formula	case	theory	remark	result
β-Si$_3$N$_4$(0001) surface with 6.0 NH$_2$/nm² and 6.0 NH/nm²	reaction N-GaEt2* + NH3 + NH3 → N-GaEt(NH2)* + C2H6 + NH3 (co-reactant's ligand exchange; following N-H* + GaEt3 → N-GaEt2* + C2H6; the grafted Ga is bonded to one N and one NH2 of the surface), cell area 1.50 nm²	r2SCAN+rVV10	not checked against measurements	pre-reaction co-adsorption energy of both molecules, negative if bound -0.83 eV; energy of the separated products relative to the separated reactants for the best site identified -0.81 eV; ΔE$_{rxn}$ from separated reactants to products still adsorbed on the surface -0.83 eV
(101) face of low cristobalite (SiO$_2$) bearing 4.9 Cl atoms per nm²	etch step (*O)3SiCl + HCl(g) + H2O(g) → (*O)2SiCl2 + *OH + H2O(g) (HCl breaking the Si-O back bond, with H2O as the proton's relay), cell area 1.63 nm²	rev-vdW-DF2//r2SCAN+rVV10	not checked against measurements	ΔE$_{ads}$ of the co-adsorbed reactant pair (negative if favorable) -0.59 eV; E(separated products) − E(separated reactants) 1.27 eV; overall reaction energy at the best site identified (reactants and products both separated) 0.20 eV; E(adsorbed products) − E(separated reactants) 0.87 eV
Ge(111) with a single hydrogen atom chemisorbed on each first-layer germanium atom	etch step (*Ge)GeBr3 + HF(g) + H2O(g) → *GeH + GeBr3F(g) + H2O(g) (HF breaking the last Ge-Ge back bond, with H2O as the proton's relay), cell area 1.25 nm²	r2SCAN+rVV10	not checked against measurements	ΔE$_{ads}$ of the co-adsorbed reactant pair (negative if favorable) -0.90 eV; E(separated products) − E(separated reactants) 0.52 eV; E(adsorbed products) − E(separated reactants) -0.03 eV; energy change on desorption of both gaseous product molecules 0.55 eV